With DFT-PBEsol, we obtain for Pt3AuAl8 (No. 221) a formation energy from the elements of -0.8 eV atom⁻¹. Calculations on MgNiCuZn (No. 216) (at 5 GPa) with DFT-PBEsol yield an average volume per atom of 12 Å³/atom.